Simulation summary

r2SCAN+rVV10 shifted to the HSE06 gap gives Cs3Y2ScS6 (C2/m) a direct optical absorption onset E_onset at 1 μm⁻¹ of 3.58 eV, a theoretical excess of the optical onset over the energy gap of 0.67 eV, a direct optical absorption onset E_onset at 10 μm⁻¹ of 3.72 eV, an α at 589 nm (direct transitions only) of 0.00 per μm and an ideal solar cell efficiency η (thickness L = 0.5 μm, direct absorption) of 0.8 %.